Simulation summary

rhombohedral SnSb2Te3I2 (space group R-3m) | an independent-particle absorption spectrum (r2SCAN+rVV10, shifted to HSE06's gap) | theoretical maximum solar cell efficiency for a film 100 nm thick 24.4 % | birefringence at 589 nm 1.095 | real refractive index (589 nm) 4.99 | calculated offset of the absorption edge above Eg 0.15 eV